First-principles data

When Li2Sc3P3S (P3m1, no. 156) is calculated with DFT-r2SCAN, the magnetization M is 0.00 Bohr magnetons per atom.
When FeCo2Ga4 (P4/mmm, no. 123) is calculated with DFT-r2SCAN, the magnetization M is 0.02 Bohr magnetons per atom.
We ran r2SCAN+rVV10 on CuNi4Se5 (Pmmn, no. 59) and found that its magnetization M is 0.00 Bohr magnetons per atom.
We ran DFT-r2SCAN on CuInO (Cc) and found that its magnetization M is 0.00 Bohr magnetons per atom.
We ran DFT-r2SCAN on Dy2PdGeO6 (P21/m, no. 11) (remark: 4f moments left out) and found that its magnetization M is 0.00 Bohr magnetons per atom.
We ran DFT-r2SCAN on In2TaO5 (Immm, no. 71) and found that its magnetization M is 0.00 Bohr magnetons per atom.
When BaYO(BO3) (C2, no. 5) is calculated with DFT-r2SCAN, the magnetization M is 0.00 Bohr magnetons per atom.
We ran DFT-PBEsol on WMoO6 (Fm-3m) and found that its magnetization M is 0.00 Bohr magnetons per atom.
When orthorhombic lanthanum iron oxide is calculated with DFT-r2SCAN, the magnetization M is 0.00 Bohr magnetons per atom. As measured, it has a saturation moment per atom of 0.0088 μB (orthorhombic perovskite, single crystal, in a saturating field, weak ferromagnetic moment of canted antiferromagnet, bulk).
We ran DFT-r2SCAN on Sc2CO (R-3m, no. 166) and found that its magnetization M is 0.00 Bohr magnetons per atom.
When CoAu2Mo2Te5 (P21/m) is calculated with r2SCAN+rVV10 (remark: the magnetic order is undecided), the magnetization M is 0.00 Bohr magnetons per atom.
We ran DFT-r2SCAN on Ba5CAs2 (I-42d, no. 122) (remark: the magnetic order is undecided) and found that its magnetization M is 0.06 Bohr magnetons per atom.
We ran r2SCAN+rVV10 on LiCa2BiO (P4/mmm, no. 123) and found that its magnetization M is 0.00 Bohr magnetons per atom.
We ran r2SCAN+rVV10 on ScNbOSe3 (C2/m, no. 12) and found that its magnetization M is 0.00 Bohr magnetons per atom.
When Ca3TbAlTi3O12 (Pc, no. 7) is calculated with DFT-HSE06 (remark: 4f moments left out), the magnetization M is 0.00 Bohr magnetons per atom.
When K3MnGa2O6(OH)4 (P1, no. 1) is calculated with DFT-r2SCAN, the magnetization M is 0.00 Bohr magnetons per atom.